DFT results

Formula; Symmetry; Case; Theory; Calculated E_g^dir [eV]; measured
LaAlO3; C2/c; (010) surface, 9.8 Å film; PBEsol+D3; 2.934; bulk LaAlO3 (perovskite, R-3c): band gap = 5.6 eV